Computed values

formula & system & method & remark & log₁₀ of the forward reaction rate (s⁻¹) including zero-point energy at 125 °C & log₁₀ of the forward reaction rate (s⁻¹) including zero-point energy at 400 °C \\
\hline
SiO$_{2}$/Si(001) (model 3) & Si dangling bond (backed by three Si, a centre of the Pb family) near the interface, 0.9 Å into the Si from interface 1, total charge 0, reaction: Si-H + H2O → Si-OH + H2 & HSE06 + transition-state theory with a kT/h prefactor & one path at one site in one model; the reactants have a lower arrangement; not checked against measurements & -1.4 & 4.7 \\